| Formula | Symmetry | System | Functional | Remark | Result |
|---|---|---|---|---|---|
| gas-phase reaction SnH3(hmds) → SnH2 + SiMe3(NHSiMe3) | - | hmds: bis(trimethylsilyl)amido | CCSD(T)//PBE0-D3(BJ) | not checked against measurements | activation enthalpy at 298 K (one step) 191.7 kJ/mol |
| three-Ga-backed N dangling-bond trap near the Al2O3-on-Al0.25Ga0.75N(0001) interface | - | 1.0 Å into the Al0.25Ga0.75N from interface 2, the N face, (000-1), of Al0.25Ga0.75N against Al2O3, total charge 0, reaction: N-H + H′2 → N-H′ + HH′ | RPBE | one path at one site in one model; not checked against measurements | forward barrier 1.87 eV; reverse barrier 1.87 eV; reaction energy (final less initial state) 0.00 eV |
| Td-NbIrTe4 | Pmn21 | r2SCAN structure, axes a < b < c | LAK + Boltzmann transport with a constant mean free path | the same calculation in r2SCAN missed its lab check; without dispersion, so weakly bound layers or chains may lie too far apart; its Fermi surface is small, so slight doping could change this greatly; so anisotropic that a polycrystal's value can lie far from the mean | ordinary weak-field Hall coefficient at 295 K (negative if electron-like) (field along a) 375 ×10⁻¹⁰ m³/C; ordinary weak-field Hall coefficient at 295 K (negative if electron-like) (field along b) 134 ×10⁻¹⁰ m³/C; ordinary weak-field Hall coefficient at 295 K (negative if electron-like) (field along c) -302 ×10⁻¹⁰ m³/C; ordinary weak-field Hall coefficient at 295 K (negative if electron-like) (averaged over directions) 68.7 ×10⁻¹⁰ m³/C |
| melt-quenched amorphous InGaZnO4 (quench rate 3 K/ps) | - | O atom (bonded to 2 In and 2 Zn; 2.96 Å from the defect) at interstitial H (charge +1; as a hydroxyl; nearest metals Zn at 2.4 Å, In at 2.6 Å, In at 2.7 Å, In at 2.8 Å and In at 2.8 Å) | LAK on r2SCAN geometries | such values missed their lab check; a learned potential made the glass | quadrupole coupling C_Q of ¹⁷O -2.51 MHz |
| dried a-SiO2 with strained, exposed Si sites and 1.4 free OH/nm² | - | reaction C4H9S* → C4H8 + SH* at a full inhibitor layer of butanethiol (bound by BuSH → C4H9S* + H*; 0.7 per nm²), cell footprint 1.45 nm² | r2SCAN+rVV10 | this method missed its lab check on layers' densities and losses; one patch of a glass that a learned potential made; the slab has a lower form | activation barrier 2.45 eV; reaction energy (to the adsorbed products) 0.93 eV; reaction energy (to the separated products) 1.37 eV; desorption energy of the gaseous product 0.44 eV |
| pristine W(110) | - | reaction [C6H4N3]H* + HfCl4 → [C6H4N3]HfCl3* + HCl at a full inhibitor layer of benzotriazole (bound by benzotriazole → C6H5N3*; 2.0 per nm²), supercell area 1.48 nm², p_gas = 10 Pa | transition-state theory on optB88-vdW//r2SCAN+rVV10 | not checked against measurements; an unconfirmed saddle; with estimated vibrations | log10 of the net rate per site in s⁻¹, ignoring competing reactions (150 °C) -5.9; log10 of the net rate per site in s⁻¹, ignoring competing reactions (250 °C) -3.7; log10 of the net rate per site in s⁻¹, ignoring competing reactions (350 °C) -3.3 |
| ZrCp(NMe2)3 adsorbed on bare C54-TiSi2(001) | - | molecular adsorbate, areal density 0.64 nm⁻² | rev-vdW-DF2 | the thin slab distorts; the surface is metastable, as it has a lower form; at best metastable, as a reacted form is lower in r2SCAN+rVV10 | shortest bond from adsorbate N to surface Ti 2.22 Å |
| 3C-silicon carbide | - | sodium incorporated on the carbon sublattice (Na_{C}), defect charge +3, Na in a relaxed off-site position, scattering by free carriers excluded, 1e20 defects per cm³ | PBEsol (partly with r2SCAN force constants) + T-matrix and Boltzmann transport | the same calculation in r2SCAN missed its lab check on dopants that give free carriers; the defect's scattering is probably a little low; from a small supercell, whose images affect the defect strongly; rough, as a distortion around the defect is nearly unstable | lattice thermal conductivity at 300 K (free paths limited by boundaries to 20 nm) 27.5 W/(m K); lattice thermal conductivity at 300 K (free paths limited by boundaries to 100 nm) 57.5 W/(m K); lattice thermal conductivity at 300 K (free paths limited by boundaries to 1000 nm) 91.5 W/(m K) |